{"compound": "ordered Sn0.25Ge0.125Si0.625", "space_group": "P-42m, #111", "method": "PBEsol", "elastic tensor component C44 [GPa]": 56.25, "Poisson's ratio (Hill)": 0.239, "empirically estimated Vickers hardness [GPa]": 6.927, "vL (polycrystal) [km s⁻¹]": 5.812, "isotropic aggregate VS [km s⁻¹]": 3.404, "Debye temperature from elastic constants [K]": 391.6}
{"compound": "pyrochlore Y2Ge2O7", "method": "r2SCAN", "directional harmonic mean hole mass ⟨1/mh*⟩⁻¹ [m_e]": 1.586}
{"compound": "ordered Sn0.4Ge0.2Si0.4", "space_group": "R3m, #160", "system": "-2% (0001) biaxial strain", "method": "PBEsol", "calculated Eg [eV]": 0.00}
{"compound": "chalcopyrite MgSiN2", "space_group": "I-42d", "system": "-0.8% uniaxial strain along [001]", "observed": "unstrained MgSiN2 (Pna21): band gap = 5.6 eV (X-ray emission and absorption)", "method": "vdW-DF-cx", "calculated Eg [eV]": 3.43}
{"compound": "Na2CrV3O8", "space_group": "P1", "method": "PBE+U", "calculated Eg sampled on the k-grid (possibly larger than the full-zone gap, set to 0 when less than 0.1 eV) [eV]": 1.20}
{"compound": "CrMn4In", "space_group": "P63mc", "method": "PBE", "formation energy from the elements [eV per atom]": 0.20}
{"compound": "Fe3NiB4", "space_group": "Pmn2_1, #31", "system": "+0.75% (100) biaxial strain", "method": "PBEsol", "calculated Eg [eV]": 0.00}
{"compound": "EuBaHfTiO6", "space_group": "F-43m", "system": "-2% biaxial strain in the (001) plane", "method": "r2SCAN", "largest single-site spin moment (m_max) [μB]": 6.510}
{"compound": "ordered W0.25Mo0.75S2", "space_group": "Pmm2, #25", "method": "r2SCAN+rVV10", "directional harmonic mean hole mass ⟨1/mh*⟩⁻¹ [m_e]": 0.722}
{"compound": "MgTe3", "space_group": "P-42_1m, #113", "method": "PBE", "volume per atom [Å³ per atom]": 35.7}
{"compound": "B1 LiCl", "system": "-2% (001) biaxial strain", "method": "r2SCAN+D3(BJ)", "E_strain [meV/atom]": 4.028, "average in-plane stress (σxx + σyy)/2 (tensile > 0) [GPa]": -2.048}
{"compound": "BiSbAs2O10", "space_group": "P-1", "system": "+1% biaxial strain in the (100) plane", "method": "HSE06@PBE", "calculated direct band gap [eV]": 2.301}
{"compound": "YSc2N3", "space_group": "P-3m1, #164", "system": "-3% (0001) biaxial strain", "method": "MACE-MPA-0 (machine-learned potential)", "volume per atom [Å³ per atom]": 12.0}
{"compound": "Ba3BPO3", "space_group": "P6_3/mmc, #194", "method": "r2SCAN", "remark": "without LO-TO splitting", "top zone-centre optical mode [cm⁻¹]": 1202}
{"compound": "Fe6CoPt", "space_group": "P4/mmm, #123", "system": "+0.8% (100) biaxial strain", "method": "PW91", "magnetization M [μB per atom]": 2.26}
{"compound": "Co2WTeO8", "space_group": "P2, #3", "method": "PBE", "ρ_calc [g/cc]": 6.883, "avg. NN distance rNN [Å]": 1.929, "cell length a [Å]": 4.662, "b lattice parameter [Å]": 5.723, "lattice parameter c [Å]": 5.040, "cell angle beta (conventional cell) [°]": 90.72}
{"compound": "FeBrCl", "system": "ultrathin sheet, with the lattice vectors of CuBrCl", "method": "PBEsol", "work function φ [eV]": 5.34}
{"compound": "SnMoSe4", "space_group": "P3m1", "method": "vdW-DF-C09", "calculated Eg [eV]": 0.00}
{"compound": "GaInAl2N4", "space_group": "P4/mmm, #123", "system": "under an applied pressure of 2 GPa", "method": "PBE+D3", "calculated Eg [eV]": 1.18}
{"compound": "LuTaO4", "space_group": "P-4m2, #115", "system": "under an applied pressure of 6 GPa", "method": "HSE06@PBE", "calculated direct band gap [eV]": 5.193}
{"compound": "L12 Ni3Pt", "space_group": "Pm-3m, #221", "system": "+2.25% (001) biaxial strain", "method": "PET-OMat-S (machine-learned potential)", "volume per atom [Å³ per atom]": 12.3}
{"compound": "CoPt3Si4", "space_group": "Pm, #6", "system": "+1.5% biaxial strain parallel to (001), zero out-of-plane strain", "method": "r2SCAN", "average DOS within approximately ±0.2 eV of the Fermi level [states/eV per atom]": 0.266, "E_strain [meV/atom]": 8.795, "average in-plane stress (σxx + σyy)/2 (tensile > 0) [GPa]": 6.393}
{"compound": "HfNbN2", "space_group": "Imma, #74", "method": "r2SCAN", "ρ_calc [g/cc]": 11.17, "avg. NN distance rNN [Å]": 2.215, "cell length a [Å]": 6.316, "b lattice parameter [Å]": 8.924, "lattice parameter c [Å]": 6.317, "average of the 6 shortest interatomic distances from the Hf site [Å]": 2.217}
{"compound": "Al6P5As", "space_group": "P3m1, #156", "method": "GFN1-xTB (tight binding)", "remark": "without LO-TO splitting", "top zone-centre optical mode [cm⁻¹]": 429}